{"compound": "clean, 2×1-reconstructed (001) face of silicon", "system": "band of the wag of AsH2 bonded to Ge (one mode per cell) at the reacting site after the step AsH3(g) → AsH2* + H* (at neighbouring atoms of two dimers in one row (bare Ge and bare Ge)), 2.4 nm² cell", "method": "DFT-PBEsol", "remark": "not checked against measurements; the product may have lower forms; rough, from few k-points", "infrared intensity (per cell, summed over both in-plane directions) [km/mol]": 84}
{"compound": "amorphous SiO2 with 4.1 OH per nm²", "system": "band of the Si-O stretch of OH bonded to Si (mixed with the motion of the slab's own bonds; the lower in wavenumber of 2 such; one mode per cell) at the reacting site before the step O-SiHCl2* + H2O → O-SiHCl(OH)* + HCl (earlier: SiHCl3 binds at O-H and loses Cl as HCl), 1.5 nm² cell", "method": "DFT-PBEsol", "remark": "not checked against measurements; one small patch, and a learned potential made the glass; rough, from few k-points", "infrared intensity (per cell, summed over both in-plane directions) [km/mol]": 420}